## amorphous InGaZnO4, In atom (bonded to 5 O; to 6 O without the defect; 2.37 Å from the defect) at an O vacancy holding one H (charge -1; as H on metal; the missing O was bonded to 2 Ga and 1 Zn; nearest metals In at 2.0 Å, In at 2.1 Å, In at 2.4 Å, Ga at 2.8 Å and Ga at 3.5 Å)
r²SCAN results
remark: not checked against measurements; a learned potential made the glass; it may ionize in a larger cell; metals trap two of the electrons, and in HSE06 such forms are almost never as stable as charge +1; without the cell's charged background, about 0.2 eV higher per unit of positive charge; with the core hole its sign may differ
initial-state In 1s binding-energy shift (relative to its element's mean in the defect-free film): 0.26 eV
initial-state In 1s binding-energy shift (relative to the same atom without the defect): 0.17 eV

## glassy In2O3, In atom (bonded to 6 O; 3.78 Å from the defect) at an O vacancy holding two H (charge 0; as two H on metals; the missing O was bonded to 4 In; nearest metals In at 2.1 Å, In at 2.4 Å, In at 2.7 Å, In at 2.8 Å and In at 3.5 Å)
r²SCAN results
remark: not checked against measurements; a learned potential made the glass; includes a lasting rearrangement of the glass; with the core hole its sign may differ
initial-state In 1s binding-energy shift (relative to its element's mean in the defect-free film): -0.12 eV
initial-state In 1s binding-energy shift (relative to the same atom without the defect): 0.03 eV